Simulation summary

Compound	Space group	Case	Functional	Remark	net spin magnetization integrated over the cell [Bohr magnetons]	Largest local magnetic moment (spin contribution) [Bohr magnetons]
Bi2Sb2Se3Te3	-	neutral Bi-on-Te antisite (3-fold site) in a sheet, 20-atom cell	LDA	doubtful: the moment doesn't fit the electron count, so bands are partly filled on this k-mesh	0.846	0.241
Ca2GeO4	Fddd	B substituting for Ge, 1 in 4	v2-sregTM	-	1	0.197